Calculations on an O atom (bonded to 1 Ga and 3 Zn; to 1 Ga and 2 Zn without the defect; 2.57 Å from the defect) at an O vacancy with one H 2.6 Å away (charge -1; as H on metal; the missing O was bonded to 2 In and 2 Zn; the metals nearest to the vacant site are In at 1.6 Å, In at 2.0 Å, Zn at 2.2 Å, Zn at 2.3 Å and Ga at 3.4 Å) in InGaZnO₄ (amorphous, low density, 5.24 g/cm³) with r²SCAN (remark: such values missed their lab check; a learned potential made the glass; metals trap two of the electrons, and in HSE06 such forms are almost never as stable as charge +1) yield a C_Q(¹⁷O) of 3.89 MHz and an electric field gradient asymmetry parameter of 0.54.
Calculations on an O atom (bonded to 3 Ga; to 3 Ga and 1 Zn without the defect; 3.48 Å from the defect) at interstitial H (charge -1; as a hydroxyl; nearest metals Zn at 2.2 Å, Ga at 2.6 Å, Ga at 2.7 Å, Ga at 2.8 Å and Ga at 2.9 Å) in amorphous GaZnO_x (Ga/Zn = 5/1) with r²SCAN (remark: such values missed their lab check; a learned potential made the glass; metals trap two of the electrons; includes a lasting rearrangement of the glass) yield a C_Q(¹⁷O) of 4.30 MHz and an electric field gradient asymmetry parameter of 0.78.